Calculations on BaIn<sub>2</sub>Se<sub>6</sub>Zr (C2/m) with r²SCAN yield a density of 5.55 g cm⁻³, an E<sub>compound</sub> − E<sub>competing</sub> phases of 121 meV/atom and a cohesive energy of the solid of 4.01 eV/atom.
Calculations on CsGe<sub>2</sub>K<sub>2</sub>LiSi<sub>2</sub> (Cmcm) with r²SCAN yield a density of 2.77 g cm⁻³, an E<sub>compound</sub> − E<sub>competing</sub> phases of 10 meV/atom and a cohesive energy of the solid of 2.88 eV/atom.
Calculations on F<sub>6</sub>SeZn (R-3) with r2SCAN+rVV10 yield a density of 3.88 g cm⁻³, an E<sub>compound</sub> − E<sub>competing</sub> phases of 13 meV/atom and a cohesive energy of the solid of 3.33 eV/atom.
Calculations on cerium vanadate (C2/m) with r²SCAN yield a density of 5.24 g cm⁻³, an E<sub>compound</sub> − E<sub>competing</sub> phases of 167 meV/atom and a cohesive energy of the solid of 6.42 eV/atom. Experimentally, CeVO4 (wakefieldite, zircon type, I41/amd) has a density of 4.8 g/cm³ (calculated from X-ray cell, natural mineral with small Pb content).
Calculations on Be<sub>12</sub>Zr (I4/mmm) with r²SCAN yield a density of 2.81 g cm⁻³, an E<sub>compound</sub> − E<sub>competing</sub> phases of 46 meV/atom, a cohesive energy of the solid of 4.12 eV/atom and a density of states at the Fermi energy of 0.19 per eV per atom.
Calculations on BCo<sub>2</sub>Ni<sub>4</sub> (Pbcm) with r²SCAN yield a density of 8.69 g cm⁻³, an E<sub>compound</sub> − E<sub>competing</sub> phases of 78 meV/atom, a cohesive energy of the solid of 4.96 eV/atom and a density of states at the Fermi energy of 0.74 per eV per atom.
With r²SCAN, we obtain for CaZn3O4 (Cm) a density of 4.78 g cm⁻³, an E<sub>compound</sub> − E<sub>competing</sub> phases of 100 meV/atom and a cohesive energy of the solid of 4.16 eV/atom.
With r²SCAN, we obtain for CCuPd (P1) a density of 8.42 g cm⁻³, an E<sub>compound</sub> − E<sub>competing</sub> phases of 43 meV/atom, a cohesive energy of the solid of 5.24 eV/atom and a density of states at the Fermi energy of 0.35 per eV per atom.